{"compound": "Ga8P7Sb", "space_group": "I-42m", "system": "-1.6% biaxial strain in the (001) plane", "method": "DFT (r2SCAN)", "directional harmonic mean hole mass ⟨1/mh*⟩⁻¹ [m0]": 0.219, "strain-induced change in total energy [meV atom⁻¹]": 5.031, "average in-plane normal stress (+ tensile, − compressive) [GPa]": -2.377}